First-principles data

We ran r²SCAN+rVV10 on SiHCl3 on Si0.5Ge0.5(100) with mixed Si–Ge dimers, OH on the Si end and H on the Ge end, on alternate sides of the row (intact molecule, surface coverage 0.82 nm^-2) (remark: one random arrangement of the alloy; at best metastable, as a reacted form is lower in r2SCAN+rVV10) and found that its shortest donor-H-to-acceptor distance in O-H···Cl hydrogen bonds from the surface is 2.35 Å, its largest-magnitude change in Si-Cl bond length on adsorption (signed) is 0.031 Å and its largest-magnitude change in Si-H bond length on adsorption (signed) is -0.003 Å.
When dicobalt hexacarbonyl tert-butylacetylene adsorbed on hydroxylated rutile SnO2(110), with 4.7 terminal OH and 4.7 bridging OH per nm² (intact molecule, surface coverage 0.78 nm^-2) is calculated with r²SCAN+rVV10, the shortest donor-H-to-acceptor distance in O-H···O hydrogen bonds from the surface is 2.28 Å.
We ran r²SCAN+rVV10 on EtOH adsorbed on α-quartz SiO2(10-10) with 7.6 vicinal silanols per nm² (coverage 0.76 per nm², intact) and found that its shortest donor-H-to-acceptor distance in O-H···O hydrogen bonds from the surface is 1.51 Å, its largest-magnitude change in O-H bond length on adsorption (signed) is 0.017 Å and its largest-magnitude change in C-O bond length on adsorption (signed) is 0.013 Å.
We ran r²SCAN+rVV10 on H2O2 on a GaN(0001) slab with OH on three out of four top Ga atoms and H2O on the others (intact molecule, surface coverage 0.95 nm^-2) (remark: the slab has an unscreened polarization field; the surface is metastable, as it has a lower form; at best metastable, as a reacted form is lower in r2SCAN+rVV10) and found that its shortest donor-H-to-acceptor distance in O-H···O hydrogen bonds from the surface is 1.39 Å, its largest-magnitude change in O-H bond length on adsorption (signed) is 0.052 Å and its largest-magnitude change in O-O bond length on adsorption (signed) is 0.001 Å.
We ran r²SCAN+rVV10 on HBr adsorbed on AlN(10-10), with one F on each top Al and one H on each top N (coverage 1.08 per nm², intact) and found that its shortest donor-H-to-acceptor distance in N-H···Br hydrogen bonds from the surface is 2.75 Å and its largest-magnitude change in Br-H bond length on adsorption (signed) is 0.008 Å.